{"formula": "SSeSn₂", "sg": "Pmc2₁", "case": "(010) face", "xc": "r²SCAN", "surface formation energy [J/m2]": 0.19}
{"formula": "C₂TaZr", "sg": "R3̄m", "case": "(101̄4) face", "xc": "r²SCAN", "surface formation energy [J/m2]": 1.67}
{"formula": "BeS₃Si", "sg": "C222", "case": "(001) face", "xc": "r2SCAN+rVV10", "surface formation energy [J/m2]": 0.48}
{"formula": "In₃IrRh₂Zr₃", "sg": "P6̄", "case": "(202̄1) face", "xc": "LDA", "surface formation energy [J/m2]": 1.80}
{"formula": "CdMg₂Sb₆Sr₃Zn₃", "sg": "P3m1", "case": "(011̄3) face", "xc": "r²SCAN", "surface formation energy [J/m2]": 0.36}
{"formula": "CaFeO3", "sg": "Pnma", "case": "(100) surface", "xc": "r²SCAN", "surface formation energy [J/m2]": 1.03}
{"formula": "Os₂ScTi", "sg": "Fm3̄m", "case": "(331) face", "xc": "GGA-PBEsol", "surface formation energy [J/m2]": 2.85}
{"formula": "S₂Sc₃Se", "sg": "P3̄m1", "case": "(011̄2) face", "xc": "r²SCAN", "surface formation energy [J/m2]": 0.53}
{"formula": "Be₄Ge₄Hf₃Ta", "sg": "P3̄m1", "case": "(101̄4) face", "xc": "r²SCAN", "surface formation energy [J/m2]": 1.55}
{"formula": "GeTe", "sg": "Pnma", "case": "(301) face", "xc": "r2SCAN+rVV10", "surface formation energy [J/m2]": 0.31}
{"formula": "GeMgSe₂", "sg": "R3̄m", "case": "(213̄4) face", "xc": "r²SCAN", "remark": "perhaps lowered by a distortion", "surface formation energy [J/m2]": 0.27}
{"formula": "TlZn2AuTe4", "sg": "I-42m", "case": "(114) surface", "xc": "r²SCAN", "surface formation energy [J/m2]": 0.25}